DFT results

[r2SCAN + spin-orbit coupling] Sr4(CN2)N2 (Pnma), electrons: S (600 K, doping 1e+18 cm⁻³) = -487 μV K⁻¹, S (600 K, doping 1e+19 cm⁻³) = -292 μV K⁻¹, S (600 K, doping 1e+20 cm⁻³) = -119 μV K⁻¹
[r2SCAN + spin-orbit coupling] CdZnS2 (P-4m2), electrons: S (600 K, doping 1e+18 cm⁻³) = -364 μV K⁻¹, S (600 K, doping 1e+19 cm⁻³) = -179 μV K⁻¹, S (600 K, doping 1e+20 cm⁻³) = -56 μV K⁻¹
[HSE06 + spin-orbit coupling] BaGe7P12 (R-3, #148), electrons in the conduction band: S (600 K, doping 1e+18 cm⁻³) = -709 μV K⁻¹, S (600 K, doping 1e+19 cm⁻³) = -510 μV K⁻¹, S (600 K, doping 1e+20 cm⁻³) = -312 μV K⁻¹, S (600 K, doping 1e+21 cm⁻³) = -113 μV K⁻¹
[HSE06 + spin-orbit coupling] ordered Hf0.75Ti0.25O2 (P-1, #2), hole carriers: S (600 K, doping 1e+18 cm⁻³) = 753 μV K⁻¹, S (600 K, doping 1e+19 cm⁻³) = 555 μV K⁻¹, S (600 K, doping 1e+20 cm⁻³) = 357 μV K⁻¹, S (600 K, doping 1e+21 cm⁻³) = 162 μV K⁻¹
[HSE06 + spin-orbit coupling] zinc selenide (ZnSe) (R3m, #160), hole carriers: S (600 K, doping 1e+18 cm⁻³) = 588 μV K⁻¹, S (600 K, doping 1e+19 cm⁻³) = 391 μV K⁻¹, S (600 K, doping 1e+20 cm⁻³) = 203 μV K⁻¹, S (600 K, doping 1e+21 cm⁻³) = 70 μV K⁻¹
[r2SCAN + spin-orbit coupling] Cu2CrS4 (I-42m, #121), electrons in the conduction band (remark: The undoped crystal's own electrons and holes change the coefficient by 10 μV/K or more up to 10²⁰ per cm³ at 600 K and up to 10²⁰ at 900 K, and the second set's often at heavier doping and lower temperature too. Those values, of which some even have their sign reversed, hang on the gap, and on giving electrons and holes the same relaxation time. r2SCAN usually makes a gap too narrow. HSE06 gives these bands a gap of 1.15 eV): S (600 K, doping 1e+18 cm⁻³) = 205 μV K⁻¹, S (600 K, doping 1e+19 cm⁻³) = -46 μV K⁻¹, S (600 K, doping 1e+20 cm⁻³) = -344 μV K⁻¹, S (600 K, doping 1e+21 cm⁻³) = -193 μV K⁻¹
[r2SCAN + spin-orbit coupling] In2SnS (I-42d, #122), electrons in the conduction band (remark: The undoped crystal's own electrons and holes change the coefficient by 10 μV/K or more up to 10¹⁸ per cm³ at 300 K, up to 10¹⁸ at 600 K and up to 10¹⁹ at 900 K, and the second set's often at heavier doping and lower temperature too. Those values hang on the gap, and on giving electrons and holes the same relaxation time. r2SCAN can close a real gap. HSE06 gives these bands a gap of 0.25 eV): S (600 K, doping 1e+18 cm⁻³) = -69 μV K⁻¹, S (600 K, doping 1e+19 cm⁻³) = -70 μV K⁻¹
[HSE06 + spin-orbit coupling] SrAgScSe3 (P2_1/m, #11), electrons in the conduction band: S (600 K, doping 1e+18 cm⁻³) = -531 μV K⁻¹, S (600 K, doping 1e+19 cm⁻³) = -334 μV K⁻¹, S (600 K, doping 1e+20 cm⁻³) = -151 μV K⁻¹, S (600 K, doping 1e+21 cm⁻³) = -36 μV K⁻¹
[HSE06 + spin-orbit coupling] LaYCu2O4 (P-3m1, #164), electrons in the conduction band: S (600 K, doping 1e+18 cm⁻³) = -677 μV K⁻¹, S (600 K, doping 1e+19 cm⁻³) = -479 μV K⁻¹, S (600 K, doping 1e+20 cm⁻³) = -284 μV K⁻¹, S (600 K, doping 1e+21 cm⁻³) = -111 μV K⁻¹
[HSE06 + spin-orbit coupling] Cs2NaVO4 (P2_1/m, #11), electrons in the conduction band: S (600 K, doping 1e+18 cm⁻³) = -744 μV K⁻¹, S (600 K, doping 1e+19 cm⁻³) = -546 μV K⁻¹, S (600 K, doping 1e+20 cm⁻³) = -348 μV K⁻¹, S (600 K, doping 1e+21 cm⁻³) = -156 μV K⁻¹
[HSE06 + spin-orbit coupling] ScGa(BO3)2 (R-3, #148), electrons in the conduction band: S (600 K, doping 1e+18 cm⁻³) = -799 μV K⁻¹, S (600 K, doping 1e+19 cm⁻³) = -600 μV K⁻¹, S (600 K, doping 1e+20 cm⁻³) = -403 μV K⁻¹, S (600 K, doping 1e+21 cm⁻³) = -217 μV K⁻¹
[r2SCAN + spin-orbit coupling] SrSi(AsO4)2 (C2/m, #12), hole carriers: S (600 K, doping 1e+18 cm⁻³) = 750 μV K⁻¹, S (600 K, doping 1e+19 cm⁻³) = 552 μV K⁻¹, S (600 K, doping 1e+20 cm⁻³) = 354 μV K⁻¹, S (600 K, doping 1e+21 cm⁻³) = 160 μV K⁻¹
[HSE06 + spin-orbit coupling] CuAu2InO6 (C2/c, #15), hole carriers: S (600 K, doping 1e+18 cm⁻³) = 789 μV K⁻¹, S (600 K, doping 1e+19 cm⁻³) = 591 μV K⁻¹, S (600 K, doping 1e+20 cm⁻³) = 392 μV K⁻¹, S (600 K, doping 1e+21 cm⁻³) = 193 μV K⁻¹
[r2SCAN + spin-orbit coupling] thortveitite-type scandium pyrogermanate, electrons in the conduction band: S (600 K, doping 1e+18 cm⁻³) = -727 μV K⁻¹, S (600 K, doping 1e+19 cm⁻³) = -529 μV K⁻¹, S (600 K, doping 1e+20 cm⁻³) = -334 μV K⁻¹, S (600 K, doping 1e+21 cm⁻³) = -157 μV K⁻¹
[r2SCAN + spin-orbit coupling] potassium dodecahydro-closo-dodecaborate (K2B12H12) (Fm-3, #202), electrons in the conduction band: S (600 K, doping 1e+18 cm⁻³) = -511 μV K⁻¹, S (600 K, doping 1e+19 cm⁻³) = -315 μV K⁻¹, S (600 K, doping 1e+20 cm⁻³) = -137 μV K⁻¹
[HSE06 + spin-orbit coupling] cryolite-type sodium hexafluorogallate, hole carriers (remark: The holes are so heavy that they may hop rather than move in bands, which the calculation assumes): S (600 K, doping 1e+18 cm⁻³) = 913 μV K⁻¹, S (600 K, doping 1e+19 cm⁻³) = 715 μV K⁻¹, S (600 K, doping 1e+20 cm⁻³) = 517 μV K⁻¹, S (600 K, doping 1e+21 cm⁻³) = 319 μV K⁻¹